Within r²SCAN, Na solute in molybdenum monocarbide (space group P-6m2) (chemical potentials bounded by the elemental phases or spontaneous vacancy formation, competing compounds not considered) (remark: not checked against measurements) is found to have an activation energy for interstitial diffusion at equilibrium under Mo-rich conditions, referenced to the most stable site of 5.56 eV and an activation energy for interstitial diffusion at equilibrium under C-rich conditions, referenced to the most stable site of 5.99 eV. Dissolved Sn in RhSi (space group Pnma) (rich limits set by the pure elements or spontaneous vacancies, ignoring other compounds) was studied in optB86b-vdW on r²SCAN geometries (remark: not checked against measurements), where its activation energy for interstitial diffusion at equilibrium under Rh-rich conditions, referenced to the most stable site equals 5.86 eV and its activation energy for interstitial diffusion at equilibrium under Si-rich conditions, referenced to the most stable site equals 4.29 eV. Zn solute in cobalt disilicide (space group Fm-3m) (chemical potentials bounded by the elemental phases or spontaneous vacancy formation, competing compounds not considered) was studied in r²SCAN (remark: not checked against measurements), where its activation energy for interstitial diffusion at equilibrium under Co-rich conditions, referenced to the most stable site equals 3.64 eV and its activation energy for interstitial diffusion at equilibrium under Si-rich conditions, referenced to the most stable site equals 3.61 eV. Within PBEsol on r²SCAN geometries, Pt solute in zirconium carbide (space group Fm-3m) (chemical potentials bounded by the elemental phases or spontaneous vacancy formation, competing compounds not considered) (remark: not checked against measurements) is found to have an activation energy for interstitial diffusion at equilibrium under Zr-rich conditions, referenced to the most stable site of 6.03 eV and an activation energy for interstitial diffusion at equilibrium under C-rich conditions, referenced to the most stable site of 5.39 eV.